compound  space group  method  remark  energy of formation [eV/atom]  experimental value
MnP-type PdSi  Pnma, orthorhombic  optB88-vdW//rev-vdW-DF2  counts from a falsely ferromagnetic state of an element  -0.4  formation enthalpy = -54 kJ/mol